Simulation summary

Al(CH3CH(CH3)O)Cl2* on Al-terminated Al3Ti(110) | rev-vdW-DF2 | internal C-O bond length of the adsorbate: 1.47 angstrom | maximum Al-Cl bond length within the adsorbate: 2.37 angstrom